substitutional P on the Al site at the Σ7(321)[-111] symmetric tilt grain boundary in CsCl-type NiAl, solute coverage of 3.26 nm⁻² by LAK + Landauer transport (remark: the same calculation in r2SCAN missed its lab check on pure metals' clean boundaries; may not be converged) → additional specific resistance due to the solute 0.141 fΩ m², RA 0.932 fΩ m², R̄ 49.3 %, Landauer conductance per unit cross-sectional area 0.5290 ×10¹⁵ S/m²